Calculated properties

| formula | space group | system | method | result |
|---|---|---|---|---|
| Sr<sub>2</sub>CdSb<sub>2</sub> | Cmc2<sub>1</sub> | -1% [001] uniaxial strain | PET-MAD-S 1.6 (machine-learned potential) | lowest optical phonon at the zone centre (negative if imaginary) 50.09 cm⁻¹ |
| ZrV<sub>3</sub>In<sub>2</sub>C<sub>2</sub> | P3m1 | - | r²SCAN | resistivity at 300 K 76.4 μΩ cm |